Computed values

(110)-oriented B1 Be1 Ga1 N4 Si1 surface [I-4] | r2SCAN | surface energy 2.35 J/m²
LiAlC [R-3m] | r2SCAN+rVV10 | elastic shear modulus 109 GPa | tensile modulus 248 GPa
Ca1 O1 [P6$_{3}$/mmc] | r2SCAN | formation energy from the elements -3.13 eV/atom [observed: Ca1 O1 (Fm-3m): formation enthalpy -635.09 kJ/mol]
Ga3 N4 Sc1 [Pmn2$_{1}$] | HSE06 | calculated direct band gap 3.79 eV | calculated fundamental gap including spin–orbit effects 3.79 eV
Ni9 Si16 [Fm-3m] | r2SCAN | elastic shear modulus 36 GPa | tensile modulus 100 GPa
Fe3Co4Al [P4/mmm] | r2SCAN | largest local moment 3.07 Bohr magnetons | μ_0M_s 1.90 T | abs(P(E$_{F}$)) 74 % | energy change from FM to the most stable non-FM ordering 250 meV per magnetic atom
Ag2 Au1 O6 Sc3 [P-3m1] | r2SCAN | net magnetic moment μ 0.00 μB per atom
Ge7 Sn1 [I-42m] | HSE06 | net magnetic moment μ 0.00 μB per atom